Computed values

rock-salt barium monotelluride by HSE06 => calculated band-gap energy 2.30 eV
TiMo(PO4)3 (R-3) by HSE06 => calculated band-gap energy 1.55 eV